formula; symmetry; method; κ_L along the highest-κ direction at room temperature (r2SCAN, BTE) [W m⁻¹ K⁻¹]; lattice thermal conductivity enhancement on isotopic purification at room temperature (r2SCAN) [%]
HoTlTe4; #125; r2SCAN; 0.77; 0.61